Formula  Case  Method  Remark  Change in the ferromagnetic slab's spin moment on coating [μB per molecule]
clean Co(0001)  ordered monolayer of the phosphonic acid C12H27O3P (R-PO(OH)2 → RPO3* + H2, R = dodecyl), 3.81 molecules per nm², 1 per cell  optB88-vdW on rev-vdW-DF2 geometries  not checked against measurements; uncertain by about 0.2 μB  0.2